Simulation summary

crystal	space group	system	theory	remark	result
stannite CdCu2Se4Sn	-	Sb_Sn center	r2SCAN with HSE06 band edges	-	trap level Et − Ev (+1/0) 0.57 eV; trap depth Ec − Et (+1/0) 0.04 eV
monoclinic O2Zr	-	Sr_Zr-Si_Zr	r²SCAN	the host may rearrange around Si_Zr–Sr_Zr(0)	metastable trap level Et − Ev (0/−1) 0.93 eV
Rh2Sr(111) surface	Fd-3m, No. 227	outermost layer a half-occupied layer of Rh, subsurface Sr	r²SCAN	-	surface energy γ 1.19 J m-2
andalusite (Al2O5Si)	-	B_Si center, growth conditions most conducive to defect formation	r2SCAN with HSE06 band edges	-	formation energy with the Fermi level at midgap 0.33 eV
Mg2O4Ti	P4122, No. 91	Cl_O center, Wyckoff 8d, x = 0.03, y = 0.26, z = 0.75, optimal growth conditions for forming this defect	r2SCAN with HSE06 band edges	further charges may be stable	formation energy with the Fermi level at midgap -0.11 eV
Mg6SSe5(131) surface	C2/m, No. 12	outermost layer Mg6SSe5, subsurface Mg6SSe5, from the bulk band edges	r²SCAN	-	electron affinity 2.72 eV
Ca2(O2)Br2	C2/m	-	r2SCAN+rVV10	-	dNN(O–O) 1.50 Å; nearest-neighbour Ca–O distance 2.39 Å; nearest-neighbour Ca–Br distance 2.84 Å
GaInO4Zn	P2/m, No. 10	Sn_Ga-Ga_Zn, chemically ordered alloy	HSE06	shallow levels aren't counted	only stable defect charge 2 e
sinoite (N2OSi2)	-	Sb_Si center	r2SCAN with HSE06 band edges	further charges may be stable	trap level Et − Ev (0/−1) 3.57 eV; trap depth Ec − Et (0/−1) 3.04 eV; trap level Et − Ev (−1/−3) 5.71 eV; trap depth Ec − Et (−1/−3) 0.90 eV
Cu3O8V2	P21/c, No. 14	-	r²SCAN	-	nearest-neighbour V–O distance 1.67 Å; nearest-neighbour Cu–O distance 1.90 Å
Cl6DyNa3	P21/c, No. 14	Mg_Na center, 2a site (0, 0, 0), most favorable growth conditions for the defect	r2SCAN+rVV10 with HSE06 band edges	further charges may be stable	formation energy with the Fermi level at midgap -0.97 eV
C2H6Ag2N12	C2/c, No. 15	-	HSE06	-	theoretical electronic band gap of a single layer 1.98 eV
Ca4MgN6Si2	Fddd, No. 70	V_Si center	r2SCAN with HSE06 band edges	-	number of singly occupied orbitals in the -4 charge state 0.00
CrS4Ta	P2/m, No. 10	-	r2SCAN+rVV10	-	volume 19.9 A^3/atom
Se8TiV3	R-3m, No. 166	-	r2SCAN+rVV10	-	net moment μ_net of the free-standing layer 3.59 μB per formula unit; vertical distance between the top and bottom atoms of a layer 3.11 Å; relaxation strain of the exfoliated layer 0.0 %; layer-to-layer distance in the crystal 6.32 Å; shortest interlayer contact distance d_min 3.76 Å
Cu4Ge4Sc3	Immm, No. 71	-	r²SCAN	-	ΔHf -0.61 eV per atom